First-principles data

A neutral Co monovacancy (V_Co) (next to 6 Co) in Ta4Co7Ag (R-3m, No. 166) (36-atom cell, from the pure elements) was studied in r2SCAN+rVV10 (remark: doubtful: it includes the strain energy of another functional's geometry), where its defect formation enthalpy ΔH_f equals 2.1 eV. Within PET-OMAD-S (machine-learned potential), a neutral N vacancy in Ti6CN2O3 (P-1) (36-atom cell, from the pure elements) is found to have a defect formation enthalpy ΔH_f of 3.5 eV. Neutral Bi on the Au site (Bi_Au) in PdAuBi6 (R-3, No. 148) (32-atom cell, from the pure elements) was studied in optB88-vdW (remark: doubtful: it includes the strain energy of another functional's geometry), where its defect formation enthalpy ΔH_f equals 0.9 eV. A neutral Ba monovacancy (V_Ba) (next to 3 Ag and 4 Cu) in Ba4Ag3Cu (Pmm2, No. 25) (32-atom cell, from the pure elements) was studied in DFT (PBEsol), where its defect formation enthalpy ΔH_f equals 1.7 eV. Within DFT-LDA, a neutral vanadium monovacancy (v_V) (site 1 of 2) in HfNb3V2N6 (P3m1, No. 156) (48-atom cell, from the pure elements) (remark: doubtful: it includes the strain energy of another functional's geometry) is found to have a defect formation enthalpy ΔH_f of 3.7 eV. Within r2SCAN+D3(BJ), a neutral Rh-on-V antisite in ZrVRh6 (P4/mmm) (32-atom cell, from the pure elements) is found to have a defect formation enthalpy ΔH_f of 2.2 eV. A neutral Al monovacancy (V_Al) (site 1 of 2) in Ga4Al3Sb7 (P1, No. 1) (28-atom cell, from the pure elements) was studied in r2SCAN meta-GGA, where its defect formation enthalpy ΔH_f equals 2.8 eV. Within r2SCAN+D3(BJ), a neutral Se monovacancy (V_Se) (site 4 of 4) in ordered In0.5Ga0.5Se (P3m1, No. 156) (32-atom cell, from the pure elements) is found to have a defect formation enthalpy ΔH_f of 2.4 eV. Within DFT (PBEsol), a neutral W monovacancy (V_W) (next to 8 Ta) in Ta4W3 (I4/mmm, No. 139) (35-atom cell, W-rich) is found to have a defect formation enthalpy ΔH_f of 3.0 eV. Neutral Mn on the Ir site (Mn_Ir) (13-fold site) in Ti5MnIr6 (Immm, No. 71) (24-atom cell, from the pure elements) was studied in BEEF-vdW (remark: doubtful: it includes the strain energy of another functional's geometry), where its defect formation enthalpy ΔH_f equals 1.0 eV. Within r2SCAN meta-GGA, a neutral Li monovacancy (V_Li) in LiLuTe2 (P-3m1, No. 164) (36-atom cell, from the pure elements) is found to have a defect formation enthalpy ΔH_f of 2.3 eV. A neutral Br-on-Cl antisite in InClBr2 (C2) (32-atom cell, from the pure elements) was studied in rVV10, where its defect formation enthalpy ΔH_f equals 0.3 eV. Within DFT (PBEsol), neutral Ti on the Mn site (Ti_Mn) in TiMnRuSi (F-43m, No. 216) (32-atom cell, from the pure elements) is found to have a defect formation enthalpy ΔH_f of 0.4 eV. Within PET-OMat-S (machine-learned potential), a neutral Ba monovacancy (V_Ba) in BaY3Ru (P63/mmc, No. 194) (30-atom cell, from the pure elements) is found to have a defect formation enthalpy ΔH_f of 1.2 eV. Within DFT-LDA, neutral Au on the Mg site (Au_Mg) (7-fold site) in Mg4NiAu2 (R-3m, No. 166) (28-atom cell, from the pure elements) (remark: doubtful: it includes the strain energy of another functional's geometry) is found to have a defect formation enthalpy ΔH_f of 0.6 eV. A neutral Ag monovacancy (V_Ag) (next to 5 Ag and 7 Pd) in Pd7Ag5 (Pmm2, No. 25) (36-atom cell, Pd-rich) was studied in PET-OMat-S (machine-learned potential), where its defect formation enthalpy ΔH_f equals 1.1 eV. Within SCAN, neutral Ti on the Ru site (Ti_Ru) (next to 8 Ti) in Ti2Ru3IrAl2 (P4/mmm, No. 123) (32-atom cell, from the pure elements) (remark: doubtful: it includes the strain energy of another functional's geometry) is found to have a defect formation enthalpy ΔH_f of 2.1 eV. Within r2SCAN+rVV10, a neutral N interstitial in ScHf3Te8 (C2/m) (24-atom cell, from the pure elements) (remark: doubtful: it includes the strain energy of another functional's geometry) is found to have a defect formation enthalpy ΔH_f of 0.3 eV. Neutral Co on the Rh site (Co_Rh) (site 1 of 2) in Ru2Rh3CoAl6 (I4/mmm, No. 139) (24-atom cell, from the pure elements) was studied in HSE06 hybrid DFT (remark: doubtful: it includes the strain energy of another functional's geometry), where its defect formation enthalpy ΔH_f equals 2.0 eV. A neutral Al monovacancy (V_Al) in ordered In0.8Al0.2Sb (I-4, No. 82) (40-atom cell, from the pure elements) was studied in rVV10 (remark: doubtful: it includes the strain energy of another functional's geometry), where its defect formation enthalpy ΔH_f equals 1.4 eV. Within r2SCAN meta-GGA, a neutral Ni monovacancy (V_Ni) (next to 12 Ni) in Ni7Sn (Fm-3m, No. 225) (32-atom cell, Sn-rich) is found to have a defect formation enthalpy ΔH_f of 1.8 eV. Within MACE-MPA-0 (machine-learned potential), neutral vanadium on the W site in V2W (Fd-3m, No. 227) (24-atom cell, W-rich) is found to have a defect formation enthalpy ΔH_f of 0.8 eV. Neutral Sn on the Te site (Sn_Te) (site 1 of 3) in ordered Sn0.8Ge0.2Te (C2/m, No. 12) (30-atom cell, from the pure elements) was studied in DFT (PBEsol) (remark: doubtful), where its defect formation enthalpy ΔH_f equals 1.0 eV. Within HSE06 hybrid DFT, the neutral Te self-interstitial (Te_i) in MgCd5Te6 (R3, No. 146) (24-atom cell, from the pure elements) (remark: doubtful: it includes the strain energy of another functional's geometry) is found to have a defect formation enthalpy ΔH_f of 1.6 eV. Within vdW-DF-cx, neutral Cd on the Zn site (Cd_Zn) in ordered Zn0.25Cd0.75Se (P-43m, No. 215) (32-atom cell, from the pure elements) (remark: doubtful: it includes the strain energy of another functional's geometry) is found to have a defect formation enthalpy ΔH_f of 0.1 eV. A neutral Rh-on-Mg antisite in Mg3Rh3In (R-3m) (28-atom cell, from the pure elements) was studied in DFT (PBEsol), where its defect formation enthalpy ΔH_f equals 1.9 eV. A neutral Ta monovacancy (V_Ta) in TaNb2Rh3 (P4/mmm, No. 123) (24-atom cell, from the pure elements) was studied in SCAN+rVV10 (remark: doubtful: it includes the strain energy of another functional's geometry), where its defect formation enthalpy ΔH_f equals 2.3 eV. Neutral Sn on the Pd site (Sn_Pd) (site 3 of 5) in CrPd12Sn3 (P4/mmm, No. 123) (32-atom cell, from the pure elements) was studied in SevenNet-l3i5 (machine-learned potential), where its defect formation enthalpy ΔH_f equals 1.1 eV. Within DFT (PBEsol), neutral Y on the In site (Y_In) (site 1 of 2) in YSc3In2N6 (P3m1, No. 156) (48-atom cell, from the pure elements) is found to have a defect formation enthalpy ΔH_f of -3.9 eV. A neutral S monovacancy (v_S) (site 1 of 2) in VS2N3Br2 (P-1, No. 2) (32-atom cell, from the pure elements) was studied in r2SCAN meta-GGA (remark: doubtful: it includes the strain energy of another functional's geometry), where its defect formation enthalpy ΔH_f equals -0.5 eV. A neutral Zn vacancy (site 3 of 3) in Be2HgZn3Te6 (Cm) (36-atom cell, from the pure elements) was studied in DFT (PBEsol), where its defect formation enthalpy ΔH_f equals 1.9 eV. Within DFT (PBEsol), a neutral Tl monovacancy (V_Tl) in Na2TlInS4 (P2/m, No. 10) (32-atom cell, from the pure elements) is found to have a defect formation enthalpy ΔH_f of 4.3 eV.